unimolecular decomposition of O3(g) to O2(g) and O(g), parent molecule: ozone by r²SCAN-D4//ωB97X-D3(BJ) (remark: not checked against measurements) => bond dissociation energy at 0 K 0.89 eV
unimolecular decomposition of SiF2ClI(g) to SiF2I(g) and Cl(g) by PBE0-D3(BJ)//ωB97X-D3(BJ) (remark: not checked against measurements) => bond dissociation energy at 0 K 4.66 eV
gas-phase dissociation Si(OMe)3(OEt) → Si(OMe)2(OEt) + OCH3 by B2GP-PLYP-D3(BJ)//ωB97X-D3(BJ) (remark: not checked against measurements) => bond dissociation energy at 0 K 5.32 eV
gas-phase dissociation Te(SiMe3) → Te + SiMe3 by r²SCAN-D4//ωB97X-D3(BJ) (remark: not checked against measurements) => bond dissociation energy at 0 K 2.84 eV
gas-phase dissociation In(hfac) → In + hfac, hfac: hexafluoroacetylacetonato by PBE0-D3(BJ)//ωB97X-D3(BJ) (remark: not checked against measurements) => bond dissociation energy at 0 K 4.19 eV
SnCl2(NH2)2(g) dissociating to SnCl2(NH2)(g) and NH2(g) by PBE0-D3(BJ)//ωB97X-D3(BJ) (remark: not checked against measurements) => bond dissociation energy at 0 K 2.89 eV
the gas-phase dissociation AlCl(SMe) → AlCl + SMe by CCSD(T)//ωB97X-D3(BJ) (remark: not checked against measurements) => bond dissociation energy at 0 K 1.76 eV
gas-phase dissociation AlHMeCl → AlMeCl + H by CCSD(T)//ωB97X-D3(BJ) (remark: not checked against measurements) => bond dissociation energy at 0 K 3.59 eV
WO2(OH)2(g) dissociating to WO2(OH)(g) and OH(g) by r²SCAN-D4//ωB97X-D3(BJ) (remark: not checked against measurements) => bond dissociation energy at 0 K 5.14 eV
the gas-phase dissociation InClI → InCl + I by ωB97M-V//ωB97X-D3(BJ) (remark: not checked against measurements) => bond dissociation energy at 0 K 0.77 eV
the gas-phase dissociation SnCl2(NH2) → SnCl(NH2) + Cl by ωB97M-V//ωB97X-D3(BJ) (remark: not checked against measurements) => bond dissociation energy at 0 K 1.93 eV
gas-phase dissociation AlCl2(dmae) → AlCl(dmae) + Cl, dmae: 2-dimethylaminoethoxo by ωB97M-V//ωB97X-D3(BJ) (remark: not checked against measurements) => bond dissociation energy at 0 K 5.54 eV
gas-phase dissociation GeH2(SMe2) → GeH(SMe2) + H by CCSD(T)//ωB97X-D3(BJ) (remark: not checked against measurements) => bond dissociation energy at 0 K 2.99 eV
unimolecular decomposition of CHClI2(g) to CHClI(g) and I(g) by CCSD(T)//ωB97X-D3(BJ) (remark: not checked against measurements) => bond dissociation energy at 0 K 1.86 eV
gas-phase dissociation GeH2Me2 → GeHMe2 + H by PBE0-D3(BJ)//ωB97X-D3(BJ) (remark: not checked against measurements) => bond dissociation energy at 0 K 3.48 eV
the gas-phase dissociation Fe(CO)2(NO)2 → Fe(CO)(NO)2 + CO by B2GP-PLYP-D3(BJ)//ωB97X-D3(BJ) (remark: not checked against measurements) => bond dissociation energy at 0 K 1.00 eV